Simulation summary

* MgCdSTe [P3m1], (11-20) surface, 6.5 Å film: PBEsol+D3(BJ) ionization potential 5.9 eV
* zinc-blende CdS [F-43m], (110) surface, 16.8 Å film: DFT (PBE) mean nearest-neighbour distance 2.526 angstrom, slab thickness d between the centres of the outermost atoms 14.95 angstrom, separation of the closest pair of atoms 2.478 angstrom
* rhombohedral ordered Hg0.5Zn0.5S0.5Se0.5 [R3m], (11-20) surface plane, 4.1 Å thick film: DFT-LDA surface energy per unit area 0.5 J m-2
* trigonal S2SeTi2 [P-3m1], 2D form, 1 layer thick: DFT (PBEsol) work function φ 4.7 eV
* cubic gallium antimonide: DFT (PBE) maximum zone-centre phonon frequency ω_max of the modelled cell 206.0 cm⁻¹
* orthorhombic Al4MoRu [Cmmm]: vdW-DF-cx near-Fermi-level density of states (DOS, window half-width ≈ 0.2 eV) 0.909 states/eV per atom
* portlandite CaH2O2: r2SCAN+D3(BJ) (remark: doubtful: it includes the strain energy of another functional's geometry) ΔHf -2.0 eV/atom [measured: formation enthalpy -985.2 kJ/mol, or -2.042 eV/atom (portlandite, 298.15 K)]
* orthorhombic MoN2Nb [Pmm2], neutral N vacancy defect (next to 2 Mo and 4 Nb), 32-site supercell, all Δμ = 0 relative to the elemental phases: r2SCAN meta-GGA E_form 2.7 eV
* Au2ZnSnTe4 [I-42m], Al substituting for Sn, 1 in 4: optB88-vdW near-Fermi-level density of states (DOS, window half-width ≈ 0.4 eV) 0.261 states/eV per atom
* monoclinic ordered MoS1.25Se0.75 [Pm]: PBE+D3(BJ) ΔHf -0.9 eV/atom
* Al4HfZrC5 [R3m]: revPBE (remark: doubtful: it includes the strain energy of another functional's geometry) ΔHf -0.4 eV/atom
* CsCaBr3 [P63/mmc]: PBE0@PBE calculated electronic band gap 6.4 eV
* orthorhombic CSi2 [Imma], (100) surface plane, 7.7 Å thick film: DFT (PBEsol) surface energy per unit area 1.4 J m-2
* monoclinic GeSi2 [C2/m], (100) surface plane, slab thickness 11.7 Å, H-passivated: HSE06 hybrid DFT calculated electronic band gap 1.7 eV
* ZrNb [P21/m], (001) surface, 11.3 Å film: DFT (PBEsol) near-Fermi-level density of states (DOS, window half-width ≈ 0.2 eV) 1.354 states/eV per atom
* TiNbSi4 [F222]: DFT (PBEsol) cell parameter a 4.790 angstrom, unit-cell edge length b 8.255 angstrom, c-axis lattice parameter 8.577 angstrom